Calculated properties

* Hf1 Mg1 O3 (space group P4mm), keeping the MgTiO3 lattice: DFT-PBEsol electron effective mass 0.38 m_e
* ordered W0.5Mo0.5 (space group Pmm2), +1.2% strain applied along the [010] axis: DFT-PBEsol (remark: doubtful) E(ε) − E(0) 2.164 meV/atom
* ordered In0.5Al0.5P (space group P-4m2), -1% (001) biaxial strain: GFN1-xTB (tight binding) V/N 23.7 Å3/atom
* Cr1 Sb1 (space group Cmcm): DFT-PBEsol density of states N(E) averaged over approximately EF ± 0.4 eV 0.601 states/eV per atom, spin polarization around the Fermi energy 26.97 %, largest atomic spin magnetic moment 2.631 μ_B, ΔE relative to P63/mmc -0.14 meV/atom; vs expt.: Cr1 Sb1 (hexagonal, P63/mmc): ordered moment 2.7 μB (for Cr, neutron diffraction)
* ordered PbSi0.5Ge0.5O4 (space group Pm), keeping the Sn2SiGeO8 lattice: DFT-r2SCAN theoretical smallest valence-to-conduction band gap at the same k-point 0.897 eV
* rhombohedral BaTiO3: GLLB-SC theoretical VBM–CBM gap 4.67 eV; vs expt.: BaTiO3 (P4mm): band gap 3.05 eV (approximate value)
* Ag1 Os1 S3 (space group R3c): DFT-PBE density of states N(E) averaged over approximately EF ± 0.2 eV 0.697 states/eV per atom
* Hf1 O4 V1 (space group P-4m2): DFT-PBEsol V/N 9.9 Å3/atom
* Co3 Fe4 Ni1 (space group Cmmm), -1.5% (001) biaxial strain: DFT-PBEsol density 8.752 g/cc, ⟨dNN⟩ 2.392 Å, shortest center-to-vertex distance in the Fe coordination polyhedron 2.386 Å
* HfZrN2F2 (space group P-4m2), +3% uniaxial strain along [110], other dimensions held: GW (G₀W₀@PBE) theoretical smallest valence-to-conduction band gap at the same k-point 4.651 eV
* Mo4S5SeTe2 (space group P3m1): rev-vdW-DF2 cell length a 3.273 Å, length of lattice vector c 25.67 Å, density 6.126 g/cc, ⟨dNN⟩ 2.482 Å
* ordered Ga0.5AlIn0.5O3 (space group Cm), +2% (001) biaxial strain: DFT-PBE distance from Al to its farthest first-shell neighbor 2.121 Å, strain perpendicular to the (001) plane -1.465 %